| Compound | Case | Method | Remark | Log10 of the total one-step unimolecular decomposition rate in s⁻¹ (100 °C) | Log10 of the total one-step unimolecular decomposition rate in s⁻¹ (200 °C) | Log10 of the total one-step unimolecular decomposition rate in s⁻¹ (300 °C) | Log10 of the total one-step unimolecular decomposition rate in s⁻¹ (400 °C) | Temperature at which the total one-step unimolecular decomposition rate reaches 0.01 s⁻¹ [°C] |
|---|---|---|---|---|---|---|---|---|
| gaseous Co(iPr-amd)2 | 10 Pa in 100 Pa of N2, iPr-amd: N,N'-diisopropylacetamidinate | unimolecular rate theory on ωB97M-V//PBE0-D3(BJ) | this method missed its lab check on main-group rates | -12.8 | -5.5 | -2.3 | 0.0 | 310 |
| gaseous Al(N(CH3)2)2(acac) | 10 Pa in 100 Pa of N2, acac: acetylacetonate | unimolecular rate theory on r²SCAN-D4//PBE0-D3(BJ) | the same calculation in ωB97M-V missed its lab check on main-group rates | -8.0 | -2.4 | 1.3 | 3.4 | 210 |